We ran HSE06 hybrid DFT on the La$_{\mathrm{Hf}}$-Zr$_{\mathrm{Hf}}$ complex in monoclinic hafnium oxide (No. 14) (charge +1, spin 1, about C1 symmetry, nucleus: La with 7 O at 2.31 to 2.42 Å, part of the defect, 2.34 Å from the atom with the most spin) and found that its ∫(ρ↑ − ρ↓) dV over the atom's Voronoi cell is 0.038 electrons, its PAW-sphere s spin population of the atom is 0.005 electrons, its local p-channel spin population (PAW-sphere projection) is 0.026 electrons, its d contribution to the site's PAW-sphere spin magnetisation is 0.003 electrons and its atomic f spin population ρ$_{f}$ (PAW sphere) is 0.005 electrons.
We ran DD-PBE0 on HSE06 geometries on Pt$_{\mathrm{Zr}}$ in monoclinic zirconia (No. 14) (charge +2, spin 1, about C1 symmetry, nucleus: Pt with 6 O at 1.93 to 1.98 Å, part of the defect, 1.96 Å from the atom with the most spin) (remark: a lower, rearranged state exists) and found that its ∫(ρ↑ − ρ↓) dV over the atom's Voronoi cell is 0.556 electrons.
When Ti on Ga's site in zinc-blende GaP (F-43m) (charge -1, spin 1, about Td symmetry, nucleus: Ga with 4 P at 2.33 to 2.37 Å, 3.87 Å from the atom with the most spin, mean of 12 alike) is calculated with DD-PBE0 on HSE06 geometries, the ∫(ρ↑ − ρ↓) dV over the atom's Voronoi cell is 0.014 electrons.
When the B$_{\mathrm{C}}$-Ge$_{\mathrm{Si}}$ complex in 4H-silicon carbide (No. 186) (4H polytype, charge +1, spin 1, on the hexagonal site of Si and the quasi-cubic site of C, about C1 symmetry, nucleus: Si with 3 C at 1.87 to 1.89 Å and 1 B at 1.99 Å, 1.99 Å from the atom with the most spin) is calculated with HSE06 hybrid DFT (remark: the ground state is unsure), the ∫(ρ↑ − ρ↓) dV over the atom's Voronoi cell is 0.084 electrons, the PAW-sphere s spin population of the atom is -0.001 electrons, the local p-channel spin population (PAW-sphere projection) is 0.045 electrons and the d contribution to the site's PAW-sphere spin magnetisation is 0.020 electrons.
We ran PBEsol on HSE06 geometries on the Ta$_{\mathrm{Hf}}$-Y$_{\mathrm{Zr}}$ complex in HZO (HfZrO$_{4}$) (No. 7) (polar orthorhombic phase, Hf and Zr in alternate (001) planes, charge -1, spin 1/2, about C1 symmetry, nucleus: Zr with 7 O at 2.05 to 2.25 Å, 3.46 Å from the atom with the most spin) and found that its ∫(ρ↑ − ρ↓) dV over the atom's Voronoi cell is 0.024 electrons.
When Hf$_{\mathrm{Al}}$ in θ-alumina (No. 12) (charge 0, spin 1/2, on the Al site with 6 O at a mean 1.93 Å, about Cs symmetry, nucleus: Al with 6 O at 1.84 to 2.00 Å, 4.39 Å from the atom with the most spin) is calculated with HSE06 hybrid DFT, the ∫(ρ↑ − ρ↓) dV over the atom's Voronoi cell is 0.007 electrons, the PAW-sphere s spin population of the atom is 0.003 electrons, the local p-channel spin population (PAW-sphere projection) is 0.003 electrons and the d contribution to the site's PAW-sphere spin magnetisation is 0.001 electrons.
When the Li$_{\mathrm{Zn}}$-W$_{\mathrm{In}}$ complex in monoclinic IGZO (InGaZnO$_{4}$) (No. 10) (Ga and Zn ordered in rows, charge 0, spin 1, on the In site with 6 O at a mean 2.19 Å, about C1 symmetry, nucleus: W with 6 O at 1.98 to 2.13 Å, part of the defect and with the most spin) is calculated with HSE06 hybrid DFT (remark: sensitive to the k-mesh), the ∫(ρ↑ − ρ↓) dV over the atom's Voronoi cell is 1.534 electrons, the PAW-sphere s spin population of the atom is 0.118 electrons, the local p-channel spin population (PAW-sphere projection) is 0.004 electrons, the d contribution to the site's PAW-sphere spin magnetisation is 1.450 electrons and the atomic f spin population ρ$_{f}$ (PAW sphere) is 0.001 electrons.
We ran DD-PBE0 on HSE06 geometries on the Si$_{\mathrm{Y}}$-V$_{\mathrm{O}}$ complex in cubic yttrium oxide (charge 0, spin 1/2, on the Y site with 6 O at a mean 2.28 Å, about C1 symmetry, nucleus: Y with 5 O at 2.14 to 2.36 Å, 3.83 Å from the atom with the most spin) (remark: this charge is never the stable one) and found that its ∫(ρ↑ − ρ↓) dV over the atom's Voronoi cell is 0.044 electrons.